Task: estimate the hybrid DFT (HSE06) result for a neutral Pd-on-In antisite (8-fold site) in MgPd4In3 [I4/mmm] (32-atom cell).
Answer: density of states within about 0.4 eV of the Fermi level 0.293 states/eV per atom

Task: estimate the DFT (r2SCAN) result for a Cd<sub>In</sub> center (site 1 of 2) in In<sub>4</sub>BSb<sub>5</sub> [#8] (substituted fraction x = 1/12).
Answer: density of states within about 0.4 eV of the Fermi level 0.188 states/eV per atom

Q: What does SG4 give for AgInSe<sub>2</sub> (silver indium diselenide) [#12]?
A: The density of states within about 0.4 eV of the Fermi level is 0.354 states/eV per atom.

Task: estimate the hybrid DFT (HSE06) result for a neutral Mg<sub>Ag</sub> center in Mg<sub>3</sub>Y<sub>3</sub>Ag<sub>2</sub>Zn [#157] (calculated in a cell of 27 atoms).
Answer: density of states within about 0.4 eV of the Fermi level 0.593 states/eV per atom